cubic perovskite O3SnSr | DFT-PBE (remark: doubtful) | nearest-neighbor distance averaged over all atoms: 2.226 Å | average distance from the Sn site to its 6 nearest neighbors: 2.056 Å
CGeO4 [P4/nbm], fixed PbCO4 cell | DFT-PBE | nearest-neighbor distance averaged over all atoms: 1.591 Å | average distance from the Ge site to its 8 nearest neighbors: 2.561 Å
NbO4Ru [Cmmm], sheared by +0.75% between the [100] and [010] axes | DFT-PBE | nearest-neighbor distance averaged over all atoms: 2.014 Å | shortest bond length from O to its first coordination sphere: 2.006 Å | largest O–ligand distance in the first coordination shell: 2.046 Å
HfO8Si3 [C2/m], fixed GeSi3O8 cell | DFT-PBEsol | nearest-neighbor distance averaged over all atoms: 1.763 Å | average distance from the Hf site to its 6 nearest neighbors: 1.978 Å
cubic perovskite SrNbO3 [Pm-3m], +2.4% biaxial strain in the (001) plane, other dimensions held | DFT-PBE | nearest-neighbor distance averaged over all atoms: 2.226 Å | shortest bond length from Sr to its first coordination sphere: 2.907 Å | largest Sr–ligand distance in the first coordination shell: 2.941 Å
beta-N4Sn3 [P6_3/m], +2% strain along [0001], no Poisson relaxation | DFT-PBEsol | nearest-neighbor distance averaged over all atoms: 2.041 Å | shortest bond length from Sn to its first coordination sphere: 2.031 Å | largest Sn–ligand distance in the first coordination shell: 2.068 Å
CrMo3O12 [Pm], +1% uniaxial strain along [010], other dimensions held | rVV10 | nearest-neighbor distance averaged over all atoms: 1.750 Å | shortest bond length from O to its first coordination sphere: 1.579 Å | largest O–ligand distance in the first coordination shell: 1.956 Å
HgTe [F-43m], +2.4% uniaxial strain along [001], other dimensions held | DFT-PBEsol | nearest-neighbor distance averaged over all atoms: 2.845 Å | shortest bond length from Hg to its first coordination sphere: 2.845 Å | largest Hg–ligand distance in the first coordination shell: 2.845 Å
GeO4Si [P2_1/c], under biaxial strain of +2.25% in the (001) plane, other dimensions fixed | DFT-r2SCAN | nearest-neighbor distance averaged over all atoms: 1.796 Å | shortest bond length from O to its first coordination sphere: 1.779 Å | largest O–ligand distance in the first coordination shell: 1.934 Å
Sc3GaAlN5 [I4mm], +1.5% biaxial strain in the (001) plane, other dimensions held | DFT-r2SCAN | nearest-neighbor distance averaged over all atoms: 2.123 Å | shortest bond length from Al to its first coordination sphere: 2.072 Å | largest Al–ligand distance in the first coordination shell: 2.233 Å
LaNdS6, nanosheet | DFT-PBEsol | nearest-neighbor distance averaged over all atoms: 2.712 Å | thickness t measured between outermost atomic centres: 8.436 Å | length of lattice vector a: 3.737 Å | mean radius of the first coordination shell around the sulfur site: 2.769 Å
CoIrAl2 [P4/mmm], on the lattice of CoAgAl2 | DFT-PBEsol | nearest-neighbor distance averaged over all atoms: 2.596 Å | average distance from the Ir site to its 12 nearest neighbors: 2.732 Å
WSnO4 [Pnna], +2% biaxial strain in the (100) plane, other dimensions held | DFT-PBEsol | nearest-neighbor distance averaged over all atoms: 1.917 Å | shortest bond length from Sn to its first coordination sphere: 2.208 Å | largest Sn–ligand distance in the first coordination shell: 2.361 Å
AlO6Sc3 [R3], fixed AlIn3O6 cell | DFT-PBE | nearest-neighbor distance averaged over all atoms: 2.049 Å | average distance from the Sc site to its 6 nearest neighbors: 2.193 Å
InNbS4, nanosheet | DFT-PBE | nearest-neighbor distance averaged over all atoms: 2.497 Å | thickness t measured between outermost atomic centres: 2.926 Å | length of lattice vector a: 3.567 Å | cell length b: 6.565 Å | average distance from the In site to its 6 nearest neighbors: 2.645 Å
Si2N2O [Cmc21], +3% biaxial strain in the (001) plane, other dimensions held | DFT-PBEsol | nearest-neighbor distance averaged over all atoms: 1.691 Å | shortest bond length from O to its first coordination sphere: 1.657 Å | largest O–ligand distance in the first coordination shell: 1.657 Å
Rh4ScY3 [Im-3m], fixed Y3ScCu4 cell | DFT-PBE | nearest-neighbor distance averaged over all atoms: 2.971 Å | average distance from the Rh site to its 8 nearest neighbors: 2.971 Å
Hf2TiVO8 [Cm], +2% biaxial strain in the (100) plane, other dimensions held | DFT-r2SCAN | nearest-neighbor distance averaged over all atoms: 1.904 Å | shortest bond length from V to its first coordination sphere: 1.742 Å | largest V–ligand distance in the first coordination shell: 2.242 Å
YSc4In2N7 [R3m], -3% biaxial strain in the (11-20) plane, other dimensions held | DFT-PBEsol | nearest-neighbor distance averaged over all atoms: 2.205 Å | shortest bond length from Y to its first coordination sphere: 2.284 Å | largest Y–ligand distance in the first coordination shell: 2.327 Å
Rh3Ag3Sb2 [P4mm], on the lattice of Co3Ag3Sb2 | DFT-PBEsol | nearest-neighbor distance averaged over all atoms: 2.721 Å | mean radius of the first coordination shell around the rhodium site: 2.752 Å
BiS3Sb, nanosheet | DFT-PBEsol | nearest-neighbor distance averaged over all atoms: 2.657 Å | thickness t measured between outermost atomic centres: 6.534 Å | length of lattice vector a: 3.920 Å | cell length b: 6.866 Å | mean radius of the first coordination shell around the sulfur site: 2.805 Å
B2FeNi [Amm2], +1.5% strain along [100], no Poisson relaxation | DFT-PBE | nearest-neighbor distance averaged over all atoms: 1.973 Å | shortest bond length from Fe to its first coordination sphere: 2.121 Å | largest Fe–ligand distance in the first coordination shell: 2.170 Å
Al2Co2Pt [I4/mmm], fixed Co2CuAl2 cell | DFT-PBE | nearest-neighbor distance averaged over all atoms: 2.470 Å | average distance from the Pt site to its 14 nearest neighbors: 2.765 Å
S10Ta3V [P4mm], fixed Ta3NbS10 cell | DFT-PBE | nearest-neighbor distance averaged over all atoms: 2.321 Å | average distance from the V site to its 5 nearest neighbors: 2.318 Å
Hf2S5TeZr [P3m1], under biaxial strain of +2.4% in the (0001) plane, other dimensions fixed | PBE+D3(BJ) | nearest-neighbor distance averaged over all atoms: 2.596 Å | shortest bond length from S to its first coordination sphere: 2.522 Å | largest S–ligand distance in the first coordination shell: 2.585 Å
Ba2SnTiO6 [P4/mmm], on the lattice of Pb2SnTiO6 | DFT-PBEsol | nearest-neighbor distance averaged over all atoms: 2.149 Å | mean radius of the first coordination shell around the barium site: 2.834 Å
La2Li2PbSi2 [Cmc2_1], fixed Li2La2Si2Ge cell | DFT-PBEsol | nearest-neighbor distance averaged over all atoms: 2.665 Å | average distance from the Pb site to its 3 nearest neighbors: 2.601 Å
S2Sn, nanosheet, both in-plane lattice constants changed by +0.75% | DFT (LDA) | nearest-neighbor distance averaged over all atoms: 2.556 Å | thickness t measured between outermost atomic centres: 2.914 Å | shortest bond length from Sn to its first coordination sphere: 2.556 Å | largest Sn–ligand distance in the first coordination shell: 2.556 Å
TiSn2S5Se [P3m1], +2.25% uniaxial strain along [0001], other dimensions held | PBE+D3(BJ) | nearest-neighbor distance averaged over all atoms: 2.540 Å | shortest bond length from Ti to its first coordination sphere: 2.437 Å | largest Ti–ligand distance in the first coordination shell: 2.601 Å
In3Pb [Cmmm], fixed In3Ga cell | DFT-PBEsol | nearest-neighbor distance averaged over all atoms: 3.077 Å | average distance from the Pb site to its 12 nearest neighbors: 3.273 Å
SiTi [I-4m2], fixed SiGa cell | DFT-PBEsol (remark: doubtful) | nearest-neighbor distance averaged over all atoms: 2.569 Å
γ-O8P2Zn3 [P2_1/c], sheared by +1.5% between the [001] and [010] axes | DFT-PBEsol | nearest-neighbor distance averaged over all atoms: 1.648 Å | shortest bond length from P to its first coordination sphere: 1.544 Å | largest P–ligand distance in the first coordination shell: 1.573 Å